Calculations on substitutional W on the Nb site in amorphous Ni₆₀Nb₄₀ (average over sites) with RPBE on r2SCAN geometries (remark: the same calculation in r2SCAN missed its lab check; a learned potential made the glass; only 2 sites gave a value; sites were chosen for an easy hop of the host's atom) yield an activation energy of the vacancy hop relative to Nb's own (barrier difference less binding) of 0.53 eV.